DFT results

When Ti2TlC MAX phase (at the r2SCAN equilibrium geometry) is calculated with r2SCAN + SOC + Boltzmann transport with a constant mean free path (remark: the same calculation in r2SCAN missed its lab check; so anisotropic that a polycrystal's value can lie far from the mean), the apparent carrier density from the size of the mean Hall coefficient at 295 K is 1.77 ×10²² cm⁻³ and the Hall mobility at 295 K per nm of mean free path is 1.69 cm²/(V s).

When hexagonal YRh3B2 (P6/mmm) (at the r2SCAN equilibrium geometry) is calculated with r2SCAN + Boltzmann transport with a constant mean free path (remark: this method missed its lab check; the bands' parts of the mean Hall coefficient nearly cancel, so unequal scattering could change even its sign; so anisotropic that a polycrystal's value can lie far from the mean), the apparent carrier density from the size of the mean Hall coefficient at 295 K is 6.56 ×10²² cm⁻³ and the Hall mobility at 295 K per nm of mean free path is 0.763 cm²/(V s).

We ran r2SCAN + SOC + Boltzmann transport with a constant mean free path on IrGe4 (P3121) (r2SCAN structure) (remark: the same calculation in r2SCAN missed its lab check; so anisotropic that a polycrystal's value can lie far from the mean) and found that its apparent carrier density from the size of the mean Hall coefficient at 295 K is 0.322 ×10²² cm⁻³ and its Hall mobility at 295 K per nm of mean free path is 4.37 cm²/(V s).

When orthorhombic LaPdSn (Pnma) (r2SCAN-optimized geometry with lattice parameters b < a < c) is calculated with r2SCAN + SOC + Boltzmann transport with a constant mean free path (remark: the same calculation in r2SCAN missed its lab check), the apparent carrier density from the size of the mean Hall coefficient at 295 K is 4.76 ×10²² cm⁻³ and the Hall mobility at 295 K per nm of mean free path is 0.623 cm²/(V s).